Be3Nb (R-3m): theory against experiment

Lattice constant c: calculated: r2SCAN 21 Å | lab: 21.05 Å (NbBe3 type)
Lattice constant a: calculated: r2SCAN 4.561 Å | lab: 4.561 Å (hR12)
Density: calculated: r2SCAN+rVV10 4.75 g/cm³; PBE 4.73 g/cm³; r2SCAN 4.74 g/cm³ | lab: 4.726 g/cm³ (X-ray density)